Simulation summary

At the r²SCAN level, MnTi2N3 in Cm shows an E_form of -1.44 eV/atom. According to r2SCAN+rVV10, cesium sodium lead bromide (Cs6NaPb5Br18) in P-1 has an E_form of -1.48 eV/atom. According to r²SCAN, the (110) facet of cesium strontium zinc silicide (CsSr3Zn3Si20) in P42/mmc has a vacuum work function of 3.42 eV. At the HSE06 level, BaSr2Mg2Cu2P4 in P-3m1 shows a theoretical band gap E_g of 0.69 eV. At the r²SCAN level, the (10-17) facet of calcite (CaCO3) shows a γ_surf of 0.65 J/m². In the lab, CaCO3 (R-3c) shows a surface energy of 0.23 J/m² (single crystal, 298 K). At the r²SCAN level, ErMn2Si2 in I4/mmm shows a ρ of 7.15 g/cm³, an energy relative to competing phases of -56 meV/atom and an electronic density of states at the Fermi level N(E_F) of 0.37 per eV per atom. According to r²SCAN, manganese cobalt silicide (MnCoSi4) in P4/mmm has a volume per atom of 12.4 Å³/atom. At the r²SCAN level, titanium germanide (Ti3Ge) in P42/n shows a modulus of rigidity (G) of 69 GPa and a modulus of elasticity in tension of 174 GPa.